Calculated properties

Compound  Space group  Theory  Optical dielectric constant  Wavenumber of the softest optical phonon [cm^-1]  Wavenumber of the highest vibrational mode at the Brillouin zone center with TO–LO splitting [cm^-1]
K3NaBe2F8  P-3m1, #164  r2SCAN  1.89  -11  983